combined attack of HF and H₃O⁺ on a MoO₂(OH)-OMoO₂OH cluster representing MoO₃ with Mo–O bond rupture in aqueous medium, pathway with the new ligand coordinating to the metal first, 3 additional explicit waters, preformed etchant complex at 1 mol/L by LC-ωPBE-D3(BJ)/SMD//B3LYP-D4 (remark: this method missed its lab check; includes the metal's uptake of water; the metal may hold too few waters; forms with a further bridge, which can be much lower, were left out) -> relative Gibbs energy of the pre-reactive complex (25 °C, separated reactants as zero) 36.1 kJ mol⁻¹, relative Gibbs energy of intermediate 1 (bond intact, new group other than H2O on the metal center, 25 °C, separated reactants = 0) 2.7 kJ mol⁻¹, Gibbs energy ΔG of transition state 2 (transfer of hydrogen) relative to the infinitely separated reactants at 25 °C 8.4 kJ mol⁻¹, Gibbs energy of the 2nd intermediate with respect to the infinitely separated reactants at 25 °C (bond retained, new group other than water coordinated to the metal) 9.1 kJ mol⁻¹, Gibbs free energy of the product complex relative to the separated reactants at 25 °C 34.1 kJ mol⁻¹
one Sb atom dissolved in the fluorosilicate dielectric (SiOF) with 7% F, charge q = 0, average of all cells by PBEsol on r2SCAN geometries (remark: not checked against measurements; the glass is a bond-switching model) -> activation barrier for moving 10 Å from the ground-state site 1.58 eV
a-Ga₂O₃, O atom (bonded to 3 Ga; 3.03 Å from the defect) at interstitial H (charge +1; as a hydroxyl; nearest metals Ga at 2.4 Å, Ga at 2.5 Å, Ga at 2.5 Å, Ga at 2.7 Å and Ga at 2.8 Å) by HSE06 on r2SCAN geometries (remark: such values missed their lab check; a learned potential made the glass) -> ¹⁷O QCC (C_Q) 5.81 MHz
gas-phase abstraction reaction of H atoms with SiH₂I₂ to give SiHI₂ and H₂ by PW6B95-D3(BJ)//ωB97X-D3(BJ) (remark: the same calculation in ωB97M-V missed its lab check on activation energies) -> activation enthalpy at 298 K relative to the separated reactants on the doublet surface 0.7 kJ mol⁻¹
bare W(110), reaction Ru(EtCp)2 → C14H17Ru* + H* (by C-H scission; Ru(EtCp)2 = bis(ethylcyclopentadienyl)ruthenium) at a full inhibitor layer of pyridine (bound by pyridine → C5H4N* + ½ H2; 4.7 per nm²), less one molecule per cell,, 1.48 nm² cell, gas at 10 Pa by transition-state theory on rev-vdW-DF2//r2SCAN+rVV10 (remark: not checked against measurements; assumes that the H is carried off; the inhibitors move aside, over an unknown barrier; with estimated vibrations) -> lg(r_net / s⁻¹) per site, competing pathways excluded, T = 150 °C -2.4, lg(r_net / s⁻¹) per site, competing pathways excluded, T = 250 °C -2.3, lg(r_net / s⁻¹) per site, competing pathways excluded, T = 350 °C -2.2
CH₂ adsorbed on Si(111)-(1×1)-H with monolayer H termination of the top Si atoms, coverage 0.87 per nm², reacted: CH3 (with H from the surface, on Si) by r2SCAN+rVV10 -> shortest bond from adsorbate C to surface Si 1.89 Å, shortest bond from adsorbate C to surface H 1.09 Å
3C-silicon carbide (space group No. 216), Sn_C, neutral charge state by DFT-r2SCAN -> isotropic on-site force constant of Sn 27.4 eV/Å²
bare (110) face of RuAl, surface Ru atom (bonded to 6 Al and 4 Ru, and to N of the adsorbate; 0.2 Å above the adsorbate-free surface's top heavy atom; one of 2 alike) beside intact adsorbed SiMe2(NMe2)2, at a coverage of 1.00/nm² by PBEsol ΔSCF on r2SCAN+rVV10 geometries (remark: its lab check passed, but had no case like this) -> XPS chemical shift of Ru 3d5/2 from the substrate component 0.16 eV
silicon-rich hydrogenated amorphous silicon nitride (SiN:H) with 13% H (modelled as Si52N56H16), reaction Si-Si + H2O → Si-OH + H-Si of one molecule with one Si-Si bond, at one 2.37 Å bond picked for a low product, with the attacked Si bonded to 3 N and 1 Si, and the leaving Si to 3 N and 1 Si at angles of 98°, 98° and 117° to the bond by rev-vdW-DF2 on r2SCAN+rVV10 geometries (remark: barely checked against measurements; the glass is a bond-switching model; probably about 0.2 eV too low, to judge by coupled cluster on molecules) -> energy of the transition state with respect to the separated reactants (free molecule and glass) 2.22 eV, Ea (from the molecule's lowest state next to the bond) 1.67 eV
gas-phase reaction e + SiF₂ → SiF + F⁺ + 2e by r2SCAN-D4//ωB97X-D3(BJ) (remark: not checked against measurements) -> 0 K thermochemical limit for the reaction 24.04 eV
gas-phase reaction Al(dmap)(CH3)2 → Al(CH3N(CH2)CH2CH(CH3)O)(CH3) + CH4, dmap: 1-dimethylamino-2-propoxide by CCSD(T)//PBE0-D3(BJ) (remark: the same calculation in ωB97M-V missed its lab check on main-group barriers) -> activation enthalpy at 298 K (one step) 249.4 kJ mol⁻¹
exit-channel complex of the protolysis Ir(CH₂CHCH₂)(CO)₃(g) + N₂H₄(g) → Ir(NH₂NH)(CO)₃(g) + CH₃CHCH₂(g), 2S+1 = 1 by ωB97X-D3(BJ) -> entropy relative to the separated reactants at 298 K and 1 bar -164.2 J/(mol K), sum of Hirshfeld atomic charges Σq over the fragment from reactant 1 0.15 e